Simulation summary

- chalcopyrite cadmium tin arsenide: DFT-HSE06 calculated largest spacing between adjacent energy levels near the Fermi level 0.254 eV, calculated gap between the highest occupied and lowest unoccupied levels 0.254 eV [measured: band gap = 0.26 eV (chalcopyrite, 298 K)]